Within PET-OMAD-S (machine-learned potential), Al2TeO6 in P-31m, No. 162 (ε_biax = +3% in the (11-20) plane, all other strains zero) is found to have an elastic strain energy of 26.07 meV/atom and an average in-plane stress (tensile positive) of 13.45 GPa.

BaPdS2 in Cmcm, No. 63 (ε_biax = -3% in the (001) plane, all other strains zero) was studied in SevenNet-0 (machine-learned potential), where its elastic strain energy equals 14.44 meV/atom and its average in-plane stress (tensile positive) equals -3.240 GPa.

Zr3InN in Pm-3m, No. 221 (-3% [001] uniaxial strain, lateral dimensions fixed) was studied in PET-OMat-S (machine-learned potential), where its elastic strain energy equals 9.669 meV/atom and its applied uniaxial stress (σ > 0 for tension) equals -5.994 GPa.

Pt2CuAl in P2/m (+1% uniaxial strain along [001]) was studied in EAM (force field) (remark: doubtful: it relaxed to a cell whose proportions differ from the given one's by over 8%), where its elastic strain energy equals 0.771 meV/atom and its applied uniaxial stress (σ > 0 for tension) equals 1.774 GPa.

TlGaSSe in P3m1, No. 156 (+0.75% strain applied along the [1-100] axis) was studied in PET-OMat-S+D3(BJ) (machine-learned potential), where its elastic strain energy equals 0.246 meV/atom and its applied uniaxial stress (σ > 0 for tension) equals 0.418 GPa.

Zr4GaSiC2 in P-6m2, No. 187 (ε_biax = +2.4% in the (10-10) plane, all other strains zero) was studied in PET-OMat-S (machine-learned potential), where its elastic strain energy equals 16.71 meV/atom and its average in-plane stress (tensile positive) equals 6.408 GPa.

Ge6Se5Te in C2/m, No. 12 (-1% strain applied along the [010] axis) was studied in MACE-MPA-0 (machine-learned potential), where its elastic strain energy equals 0.385 meV/atom and its applied uniaxial stress (σ > 0 for tension) equals -0.516 GPa.

Al4B3P3As4 in R3m, No. 160 (+1.5% strain applied along the [0001] axis) was studied in PBEsol, where its elastic strain energy equals 2.602 meV/atom and its applied uniaxial stress (σ > 0 for tension) equals 3.130 GPa.

Within PET-OMat-S+D3(BJ) (machine-learned potential), GaAl4As2Sb3 in I-4m2, No. 119 (ε_biax = -1% in the (001) plane) is found to have an elastic strain energy of 1.479 meV/atom and an average in-plane stress (tensile positive) of -0.895 GPa.

Within PBEsol, A15 Mo3Si in Pm-3n (+1.5% biaxial strain in the (001) plane) is found to have an elastic strain energy of 10.66 meV/atom and an average in-plane stress (tensile positive) of 7.878 GPa.

Within rev-vdW-DF2, beta-As2Te3 in R-3m (+0.8% uniaxial strain along [0001]) is found to have an elastic strain energy of 0.157 meV/atom and an applied uniaxial stress (σ > 0 for tension) of 0.241 GPa.

titanium triselenide in Cmcm, No. 63 (ε_biax = +2.4% in the (010) plane) was studied in r2SCAN+D3(BJ), where its elastic strain energy equals 9.394 meV/atom and its average in-plane stress (tensile positive) equals 2.884 GPa.

nickel digermanide in Cmce, No. 64 (ε_biax = -1% in the (010) plane) was studied in r²SCAN (remark: doubtful), where its elastic strain energy equals 2.284 meV/atom.

Ba2ScTaO6 in P4/mmm, No. 123 (-0.5% strain applied along the [001] axis) was studied in r²SCAN, where its elastic strain energy equals 0.352 meV/atom and its applied uniaxial stress (σ > 0 for tension) equals -1.209 GPa.

Within r²SCAN, cassiterite (tin dioxide) (+0.75% [110]/[001] shear strain) is found to have an elastic strain energy of 0.212 meV/atom and a shear stress of 0.750 GPa.

Rb2NbBr2I4 in C2/m, No. 12 (+1.5% [100] uniaxial strain, lateral dimensions fixed) was studied in SevenNet-0 (machine-learned potential), where its elastic strain energy equals 0.299 meV/atom and its applied uniaxial stress (σ > 0 for tension) equals 0.147 GPa.